binary-encounter-Bethe (BEB) theory on Hartree-Fock orbitals with an ωB97M-V threshold run on gaseous Si(iBu)F3, name: trifluoro(isobutyl)silane (remark: not checked against measurements) finished: k_ion (Maxwellian electrons, kBT = 2 eV) = 9.9e-17 m³/s, k_ion (Maxwellian electrons, kBT = 3 eV) = 1.2e-15 m³/s, k_ion (Maxwellian electrons, kBT = 5 eV) = 1.1e-14 m³/s, k_ion (Maxwellian electrons, kBT = 10 eV) = 7.5e-14 m³/s
binary-encounter-Bethe (BEB) theory on Hartree-Fock orbitals with an ωB97M-V threshold run on gaseous ZrCp2Me2, name: bis(cyclopentadienyl)dimethylzirconium (remark: not checked against measurements; Hartree-Fock's electronic state may differ from DFT's) finished: k_ion (Maxwellian electrons, kBT = 2 eV) = 1.2e-15 m³/s, k_ion (Maxwellian electrons, kBT = 3 eV) = 8.3e-15 m³/s, k_ion (Maxwellian electrons, kBT = 5 eV) = 4.8e-14 m³/s, k_ion (Maxwellian electrons, kBT = 10 eV) = 2.3e-13 m³/s
binary-encounter-Bethe (BEB) theory on Hartree-Fock orbitals with an ωB97M-V threshold run on gaseous BO, name: boron monoxide (remark: not checked against measurements) finished: k_ion (Maxwellian electrons, kBT = 2 eV) = 2.2e-17 m³/s, k_ion (Maxwellian electrons, kBT = 3 eV) = 2.9e-16 m³/s, k_ion (Maxwellian electrons, kBT = 5 eV) = 2.6e-15 m³/s, k_ion (Maxwellian electrons, kBT = 10 eV) = 1.7e-14 m³/s
binary-encounter-Bethe (BEB) theory on Hartree-Fock orbitals with an ωB97M-V threshold run on gaseous ReO3F, name: fluorotrioxorhenium (remark: not checked against measurements; Hartree-Fock's electronic state may differ from DFT's) finished: k_ion (Maxwellian electrons, kBT = 2 eV) = 2.9e-17 m³/s, k_ion (Maxwellian electrons, kBT = 3 eV) = 4.2e-16 m³/s, k_ion (Maxwellian electrons, kBT = 5 eV) = 4.4e-15 m³/s, k_ion (Maxwellian electrons, kBT = 10 eV) = 3.4e-14 m³/s